Simulation summary

## Sr3Fe2O5Br2 (space group I4/mmm), under uniaxial strain of +1.5% in the [001] direction
LDA results
theoretical band gap: 0.0 eV

## TiGe (space group F-43m), at the lattice parameters of SnGe
HSE06 results
theoretical smallest direct gap: 0.897 eV